Calculated properties

Mg₂SrBa₃Si₄O₁₄ (#8) was studied in mBJ (remark: doubtful), where its hole mass (harmonic mean over directions) equals 4.629 m_e.
Within r²SCAN, the (110) surface of Ti5Co4Cu (P4/mmm) (8.3 Å film) (remark: doubtful) is found to have a mean distance to the nearest neighbour of 2.488 Å, a distance between the film's outermost nuclei of 6.536 Å and a shortest distance between two atoms of 2.387 Å.
Within r²SCAN+rVV10, the (101) surface plane of Co₂Sr₃O₄Cl₂ (#139) (11.4 Å slab) is found to have a work function of 3.92 eV.
Within HSE, the (11-20) surface of CrCdO6I (P312) (5.1 Å film) (remark: not the ground state) is found to have an electron affinity of 4.75 eV.
Within DFT-LDA, Ta_Ni in L12 FeNi₃ (#221) (1 out of 24) is found to have a density of states within about 0.4 eV of the Fermi level of 1.063 states/eV per atom, a spin polarisation near the Fermi level of -53.90 % and a largest spin moment on one atom of 2.749 μB.
The (11-20) surface plane of Sc₃Zn₂Ga intermetallic (#164) (4.7 Å slab) was studied in HSE, where its density of states within about 0.2 eV of the Fermi level equals 0.831 states/eV per atom.
Co_Pd in Ti₆PdIn intermetallic (#200) (1 out of 4) was studied in rVV10, where its substitution energy equals 0.89 eV.
Within DFT-LDA, the (100) surface plane of Ru₅Ir₄ intermetallic (#139) (12.1 Å slab) is found to have a work function of 4.49 eV.
Within HISS, a slab model of the (110) surface of iron silicide FeSi (ca. 14 Å thick, outermost iron exchanged for ruthenium) is found to have a calculated band gap of 0.00 eV.
The (101) surface plane of Ta₅Mo₄Ni intermetallic (#123) (9.4 Å slab) was studied in r²SCAN, where its density of states within about 0.2 eV of the Fermi level equals 0.930 states/eV per atom.
Within GGA-PBEsol, SnZn₂GeAs₄ (#82) is found to have a density of 5.434 g/cm³, a mean distance to the nearest neighbour of 2.464 Å, a lattice constant a of 5.753 Å, a lattice constant c of 11.48 Å, a mean distance from Sn to its 4 nearest neighbours of 2.614 Å and a mean distance from Ge to its 4 nearest neighbours of 2.456 Å.
The (110) surface plane of MgZrPdCu intermetallic (#216) (6.8 Å slab) was studied in r²SCAN+SOC, where its work function equals 3.77 eV.